DFT results

hybrid DFT (HSE06) run on BaCaTi₂O₆ (barium calcium titanium oxide) in Pmm2, No. 25, lattice parameters set to BaSrTi₂O₆ values finished: theoretical VBM–CBM gap = 3.79 eV
DFT (PBEsol) run on Al2S3 in Cm finished: theoretical VBM–CBM gap = 1.75 eV [measured: Al2S3 (P61): band gap 4.1 eV]
PBEsol0 run on SrCaZnP₂ (strontium calcium zinc phosphide) in Cmc2₁, No. 36, -1% equibiaxial strain in (001) finished: theoretical VBM–CBM gap = 2.18 eV
hybrid DFT (HSE06) run on IrTeBr in P3m1, No. 156 finished: theoretical VBM–CBM gap = 2.01 eV